Simulation summary

Crystal  Symmetry  Case  Functional  Result
KBrCl2  R-3m  -  PBEsol  one-third of the trace of the high-frequency dielectric tensor 2.625; zero-frequency electronic refractive index (directional average) 1.620; birefringence Δn (ne − no) 0.569
TmBi2O4Br  P4/mmm, tetragonal  +1.5% (001) biaxial strain  v2-sregTM  net magnetic moment μ 0.25 μB/atom
LiBeAs  P6_3mc, hexagonal  -  PBEsol on HSE06 bands+SOC  electron mobility averaged over all directions at 300 K 95.85 cm²/Vs; μn (⊥ c, T = 300 K) 123.7 cm²/Vs; electron mobility μe in the c direction at 300 K 40.11 cm²/Vs; directionally averaged hole mobility at 300 K 493.4 cm²/Vs; hole mobility within the (001) plane at 300 K 266.9 cm²/Vs; μh (∥ c, 300 K) 946.5 cm²/Vs
Mg3S2Se  Immm, orthorhombic  -  HSE06  calculated band gap 3.21 eV